Calculated properties

HSE06 run on 4H-carborundum, Fe_i center, 4H polytype, charge -1, spin 1/2, about C1 symmetry, nucleus: Si with 4 C at 1.88 to 2.00 Å and 1 Fe at 2.22 Å, 2.22 Å from the atom with the most spin (remark: the isotropic part lacks core polarization) finished: isotropic hyperfine constant a(²⁹Si) = 7.13 MHz, axial spin-dipolar term b of the ²⁹Si A-tensor (A∥ = a_iso + 2b) = -4.07 MHz
DD-PBE0 on HSE06 geometries run on diamond cubic Si in Fd-3m, interstitial Nb, charge +1, spin 1, about C3v symmetry, nucleus: Si with 4 Si at 2.35 to 2.44 Å and 1 Nb at 2.75 Å, 2.75 Å from the atom with the most spin, mean of 3 alike (remark: sensitive to the k-mesh; the isotropic part lacks core polarization) finished: isotropic hyperfine constant a(²⁹Si) = -2.88 MHz, axial spin-dipolar term b of the ²⁹Si A-tensor (A∥ = a_iso + 2b) = -6.87 MHz
PBEsol on HSE06 geometries run on zinc-blende Si0.5Ge0.5 in F-43m, #216, Va_Si–C_Si center, an ordered alloy, charge +1, spin 1/2, about Cs symmetry, nucleus: Si with 4 Ge at 2.39 to 2.44 Å, 5.63 Å from the atom with the most spin (remark: sensitive to the k-mesh; the isotropic part lacks core polarization) finished: isotropic hyperfine constant a(²⁹Si) = -14.2 MHz, axial spin-dipolar term b of the ²⁹Si A-tensor (A∥ = a_iso + 2b) = -2.26 MHz
r2SCAN on HSE06 geometries run on beta-trisilicon tetranitride, Va_N–C_N center, charge +1, spin 1/2, on the N site with 3 Si at a mean 1.74 Å and the N site with 3 Si at a mean 1.74 Å, about C1 symmetry, nucleus: Si with 4 N at 1.72 to 1.75 Å, 4.47 Å from the atom with the most spin (remark: this charge is never the stable one; the isotropic part lacks core polarization) finished: isotropic hyperfine constant a(²⁹Si) = -7.23 MHz, axial spin-dipolar term b of the ²⁹Si A-tensor (A∥ = a_iso + 2b) = -0.80 MHz
DD-PBE0 on HSE06 geometries run on alpha-quartz SiO2 in P3221, Ge on Si's site, charge -1, spin 1/2, about C1 symmetry, nucleus: Si with 4 O at 1.60 to 1.64 Å, 2.97 Å from the atom with the most spin (remark: a lower, rearranged state exists; the isotropic part lacks core polarization) finished: isotropic hyperfine constant a(²⁹Si) = 13.3 MHz, axial spin-dipolar term b of the ²⁹Si A-tensor (A∥ = a_iso + 2b) = -0.50 MHz
r2SCAN on HSE06 geometries run on disilicon dinitride oxide (Si2N2O) in Cmc2_1, #36, Va_N–Al_Si center, charge -1, spin 1/2, about C1 symmetry, nucleus: Si with 1 O at 1.65 Å and 2 N at 1.74 to 1.76 Å, with the most spin (remark: the isotropic part lacks core polarization) finished: isotropic hyperfine constant a(²⁹Si) = -722 MHz, axial spin-dipolar term b of the ²⁹Si A-tensor (A∥ = a_iso + 2b) = -37.0 MHz